Simulation summary

| Compound | Symmetry | Method | Theoretical energy difference ΔE (absorption onset minus band gap) [eV] | Direct absorption edge (α = 10 μm⁻¹) [eV] | Direct optical absorption coefficient α at λ = 589 nm [per μm] | Photovoltaic efficiency limit of a 0.5 μm film from direct optical transitions [%] |
|---|---|---|---|---|---|---|
| orthorhombic Ga2GeSe4 | Cccm, orthorhombic | r2SCAN shifted to the HSE06 gap | 0.20 | 2.45 | 0.00 | 15.4 |
| rhombohedral AgScTe2 | R3m, rhombohedral | r2SCAN+rVV10 shifted to the HSE06 gap | 0.89 | 2.06 | 14 | 10.8 |
| tetragonal Bi2CuO4 | I4/mmm, tetragonal | r2SCAN shifted to the HSE06 gap | 0.10 | 2.77 | 0.00 | 18.0 |
| rhombohedral Ba2BiGaO6 | R-3m, rhombohedral | r2SCAN shifted to the HSE06 gap | 0.61 | 3.50 | 0.0051 | 9.0 |
| rhombohedral O7Pa2Pb | R-3m, rhombohedral | r2SCAN shifted to the HSE06 gap | 0.59 | 2.48 | 0.00 | 9.4 |
| rhombohedral CsPt2Se3 | R-3m, rhombohedral | r2SCAN+rVV10 shifted to the HSE06 gap | 0.08 | 2.06 | 13 | 25.3 |
| monoclinic NiRbRhS3 | P21/m, monoclinic | r2SCAN shifted to the HSE06 gap | 0.33 | 2.25 | 3.3 | 17.0 |
| triclinic F9O3V4 | P1, triclinic | r2SCAN+U shifted to the HSE06 gap | 0.07 | 2.82 | 0.00 | 9.0 |
| monoclinic Ca2O6VW | P21/c, monoclinic | r2SCAN+U shifted to the HSE06 gap | 0.25 | 1.70 | 75 | 22.9 |
| triclinic AuF12Sb2Xe2 | P-1, triclinic | r2SCAN+rVV10 shifted to the HSE06 gap | 0.03 | 3.72 | 0.00 | 3.7 |
| monoclinic Na2S4TiU | P2/m, monoclinic | r2SCAN shifted to the HSE06 gap | 0.09 | 1.36 | 31 | 30.0 |
| rhombohedral MnPSe3 | R-3, rhombohedral | r2SCAN+rVV10 shifted to the HSE06 gap | 0.04 | 3.01 | 0.00 | 12.9 |